First-principles data

KAlSi in P$\bar{3}$m1 by r2SCAN → density ρ 1.65 g/cm^3, energy relative to the most stable decomposition products 108 meV/atom, cohesive energy 3.08 eV per atom, density of states at the Fermi level 0.31 per eV per atom
CsCu$_3$TiS$_4$ in Pma2 by PBE → density ρ 3.60 g/cm^3, energy relative to the most stable decomposition products -57 meV/atom, cohesive energy 4.08 eV per atom
CoCr5S8 in P2/m by r2SCAN → density ρ 4.20 g/cm^3, energy relative to the most stable decomposition products 28 meV/atom, cohesive energy 4.22 eV per atom
SbBr$_4$Cl in P$\bar{1}$ by r²SCAN+D4 → density ρ 4.12 g/cm^3, energy relative to the most stable decomposition products 18 meV/atom